DFT results

clean (110) surface of RuAl, Si atom (in ClSi; bonded to Cl, and to 2 Ru of the surface) of reacted SiH2Cl2 (split into ClSi (on Ru), 2 × H (on Ru) and Cl (on Al and Ru)), coverage 1.00 × 10¹⁴ cm⁻² by r²SCAN ΔSCF on r²SCAN+rVV10 geometries (remark: its lab check passed, but had no case like this; other products may be lower) -> core-level Si 2p3/2 binding energy (from the Fermi level, calibrated to one measured line) 99.75 eV
β-Si3N4 (0001) slab with 6.0 surface NH2 and 6.0 surface NH per square nanometer, etch step (*N)Si(OH)3 + HCOOH(g) → *NH + Si(OCHO)(OH)3(g) (HCOOH breaking the last Si-N back bond; once the site has reacted with 2 H2O), 1.50 nm² slab cell by r²SCAN+rVV10 (remark: this method missed its lab check on barriers) -> activation barrier (from the adsorbed state) 1.61 eV, transition-state energy (relative to the separated reactants) 0.67 eV, reverse barrier (from the adsorbed products) 1.89 eV
TS(WOF4 + BH3 → WH(BH2O)F4, gas-phase addition), singlet channel, step 2 out of 2 by ωB97X-D3(BJ) -> B-H distance (bond that the reaction breaks) 2.39 Å, B-H Mayer bond order (bond that the reaction breaks) 0.03, W-H distance (bond that the reaction forms) 1.74 Å, W-H Mayer bond order (bond that the reaction forms) 0.91, B-O distance (bond that the reaction forms) 1.39 Å, B-O Mayer bond order (bond that the reaction forms) 1.00
EtI adsorbed on Ru(0001), with a quarter layer of O in hcp hollows (2×2), not dissociated, surface concentration 0.99E14 cm-2 by vdW-DF2 -> shortest bond from adsorbate I to surface Ru 2.92 Å
charge-compensated In-doped tetragonal ZrO2 (P42/nmc) with In on 6.25% of cation sites and vacancies on 1.56% of O sites, polar-phase (111) in-plane lattice, ε∥ = 0%, this phase in its lowest-energy epitaxial orientation, single quasirandom Zr30In2O63 supercell by r²SCAN+rVV10 (remark: not checked against measurements) -> shortest edge of the pseudocubic cell 5.087 Å, middle edge of the pseudocubic cell 5.093 Å, longest edge of the pseudocubic cell 5.206 Å
Si3N4/GaN stack with interfaces on the polar GaN faces, Si atom (bonded to 3 N at 1.75 to 1.77 Å and 1 Si at 2.42 Å; 1.8 Å from the defect's centre; 2.2 Å into the amorphous Si3N4 from the interface at the Ga face (0001) of GaN) at an N vacancy (charge -1; 1.5 Å into the amorphous Si3N4 from the interface at the Ga face (0001) of GaN) in a stack by HSE06 ΔSCF (remark: atoms' shifts narrowly missed their lab check; one small model of the interface; a bond of the stack has broken; the frozen core made Si's shifts 12% too large in test molecules) -> core-level Si 2p binding-energy shift (relative to the same atom without the defect) -1.31 eV
the aqueous equilibrium [Hg(NH3)(H2O)5]²⁺ ⇌ [Hg(NH3)(OH)(H2O)2]⁺ + 2 H2O + H⁺ by PBE0-D3(BJ)/SMD//B3LYP-D4 with no outer waters and a literature proton hydration energy (remark: the same calculation in ωB97M-V/SMD missed its lab check; the method's mean absolute error on like measurements is 4.1 log units) -> pKa at 25 °C -3.9
thermal ALD of WSi2 on Si-terminated tetragonal WSi2(112) from WCl5, then SiCl4, then H2, doses: 10 Pa for 2 s then 100 Pa for 10 s then 100 Pa for 10 s, with 5 s purges by a mean-field microkinetic model on rev-vdW-DF2 (worse than guessing on published processes) (remark: this model missed its lab check; some by-products' volatility is assumed; saturation is unsure, as dense layers rebuild the surface; etching; that may be false, as this functional puts deposition too far uphill) -> net Si growth per cycle (400 °C) -1.3 atoms/nm², net W growth per cycle (400 °C) -0.65 atoms/nm²